According to PBEsol (partly with r2SCAN force constants) + T-matrix and Boltzmann transport, P on O's site in ZnInGaO4 (R3m) (ordered model, (3 Ga + 1 Zn)-coordinated O site, charge +1, P relaxed off the site, no free-carrier scattering, 1e20 defects/cm³, 300 K, relaxation-time approximation) (remark: the same calculation in r2SCAN missed its lab check on dopants that give free carriers; the defect's scattering is probably a little low; the real, disordered material conducts heat much less well) has a phonon frequency (below which 50% of the heat is carried) of 1.3 THz and a phonon mean free path (below which 50% of the heat is carried) of 280 nm.
According to HSE06 on r2SCAN geometries, an O atom (bonded to 2 In and 1 Ga at 1.84 to 2.18 Å) in a-In-Ga-O (cation ratio In:Ga = 3:1) (pristine structure from quench run 3) (remark: such values missed their lab check; a learned potential made the glass) has a quadrupole coupling C_Q of ¹⁷O of 4.86 MHz.
According to r2SCAN-D4//ωB97X-D3(BJ), the loss of Br⁻ from CF$_{2}$ClBr on gas-phase electron attachment to leave neutral CF$_{2}$Cl (remark: not checked against measurements) has a thermochemical threshold energy at 0 K of -0.67 eV.
At the r2SCAN+rVV10 level, the reaction NH2(surface) + HCl(g) → Cl(surface) + NH3(g) on β-phase Si$_{3}$N$_{4}$(0001) with 6.0 nm⁻² NH$_{2}$ and 6.0 nm⁻² NH, with 6.0 nm⁻² NH$_{2}$ exchanged for Cl (simulation cell with a 1.50 nm² cross-section parallel to the surface) (remark: not checked against measurements) shows a mean reaction energy (from zero up to this coverage) of -0.36 eV and a mean reaction energy (from 4.0 per nm² up to this coverage) of -0.24 eV.